At the PBE0-D3(BJ) on r²SCAN+rVV10 geometries level, the reaction Al-O + NH3 → Al-NH2 + H-O of one molecule with one Al-O bond in Al₂SiO₅ with an amorphous structure (at one 1.7 Å bond picked for a low transition state, with the attacked Al bonded to 4 O, and the leaving O to 2 Al at an angle of 126° to the bond) (remark: a learned potential made the glass) shows a calculated zone-center band gap of the bare supercell before adding the molecule of 6.47 eV and a calculated E_g (supercell, Γ, pre-reaction complex) of 6.60 eV.

At the PBE0-D3(BJ) on r²SCAN+rVV10 geometries level, the reaction Sn-O + H2 → Sn-H + H-O of one molecule with one Sn-O bond in ZnSnO₃ with an amorphous structure (at one 2 Å bond picked as typical, with the attacked Sn bonded to 5 O, and the leaving O to 2 Sn and 1 Zn at angles of 126° and 132° to the bond) (remark: a learned potential made the glass) shows a calculated zone-center band gap of the bare supercell before adding the molecule of 3.13 eV and a calculated E_g (supercell, Γ, pre-reaction complex) of 3.22 eV.

At the PBE0-D3(BJ) on r²SCAN+rVV10 geometries level, the reaction Hf-N + H2 → Hf-H + H-N of one molecule with one Hf-N bond in Hf₂Si₂O₅N₂ with an amorphous structure (at one 2.22 Å bond picked as typical, with the attacked Hf bonded to 3 O and 4 N, and the leaving N to 4 Hf at angles of 94°, 112° and 113° to the bond) (remark: a learned potential made the glass) shows a calculated zone-center band gap of the bare supercell before adding the molecule of 4.85 eV and a calculated E_g (supercell, Γ, pre-reaction complex) of 4.85 eV.